β-Ga2O3 in C2/m, Fe dopant on a Ga site neighboring an In dopant on a Ga site, charge 0, spin 5/2, on the Ga site with 6 O at a mean 2.00 Å and the Ga site with 6 O at a mean 2.00 Å, about C1 symmetry, nucleus: Fe with 6 O at 1.94 to 2.12 Å, part of the defect and with the most spin; PBEsol on HSE06 geometries (remark: transition-metal guests' couplings missed their lab check; the orbital term is left out, and may be large); A_iso(⁵⁷Fe) -16.5 MHz; iron-57 axial hyperfine constant (A∥ − A_iso)/2 0.14 MHz